At the DFT-PBEsol level, Mg$_{4}$TiN$_{4}$ [P-43m] (on the lattice of Mg4ZrN4) shows a calculated direct band gap of 2.485 eV.

According to HSE06@PBE, KLi$_{2}$BN$_{2}$ [I4/mmm] (+1.5% biaxial strain in the (110) plane, other dimensions held) has a calculated direct band gap of 5.165 eV.

According to HSE06@PBE, LiLu4AlS8 [F-43m] has a calculated direct band gap of 2.210 eV.

At the hybrid DFT (HSE06) level, Ga$_{4}$Al$_{2}$P$_{5}$As [Pmm2] shows a calculated direct band gap of 2.235 eV.